r2SCAN gives orthorhombic CsSnBr<sub>3</sub> (#62) a calculated direct band gap of 2.934 eV.
r2SCAN gives GeSi3O8 (C2/m) a calculated direct band gap of 4.687 eV.
GW (G₀W₀@PBE) predicts that LuTaO<sub>4</sub> (#115) (under 12 GPa) (remark: doubtful) has a calculated direct band gap of 2.215 eV.
PBE gives Al<sub>3</sub>PAs<sub>2</sub> (#119) a calculated direct band gap of 1.808 eV.
r²SCANh predicts that HgZnSe<sub>2</sub> (#156) (in the unit cell of HgZnS<sub>2</sub>) has a calculated direct band gap of 1.212 eV.
HSE06@PBE predicts that Hf<sub>2</sub>GeSiO<sub>8</sub> (#44) has a calculated direct band gap of 4.305 eV.
LAK gives rocksalt RbBr (#225) a calculated direct band gap of 4.809 eV. When it is measured, the band gap is 7.4 eV (rocksalt).
PBE gives Zn<sub>2</sub>STe (#160) a calculated direct band gap of 0.227 eV.